With r2SCAN+rVV10, we obtain for perovskite-type BaTiO₃ in which zirconium replaces 5 of the titanium atoms in 8 formula units (one quasi-random cell, stress-free, space group Amm2) (remark: not checked against measurements; functionals give different space groups) a share of O in the valence band edge of 0.99, a share of Ti in the conduction band edge of 0.78, a share of O in the conduction band edge of 0.10 and a share of Zr in the conduction band edge of 0.10.